First-principles data

Formula; Symmetry; Functional; Remark; Magnetic moment [μB per atom]
GeIrF8; P2/c; r2SCAN+rVV10; the magnetic order is undecided; 0.0
InHf3N5; P21/m; DFT (r2SCAN); -; 0.0
Ru5B2; P-6m2; DFT (r2SCAN); -; 0.0
BaCo4N2; P1; DFT (r2SCAN); the magnetic order is undecided; 1.0
GeO2; C2/m; DFT (r2SCAN); -; 0.0
SrMnWO6; P-1; r2SCAN+U; -; 0.0
KTi22N22; P4/mmm; DFT (r2SCAN); -; 0.0
La4Cr4O11; Pm; r2SCAN+U; -; 0.0
rutile HfO2; -; r2SCAN+rVV10; -; 0.0
Na2Cd2OTe2; P63/mmc; DFT (r2SCAN); -; 0.0
SmBiMn2Si2O10; C2; DFT (r2SCAN); 4f moments left out; 0.0
K4RuO4; I4/m; DFT (r2SCAN); -; 0.4